Computed values

With r²SCAN, we obtain for LiTi2Al5 [P4/mmm] a heat of formation of -0.4 eV atom⁻¹.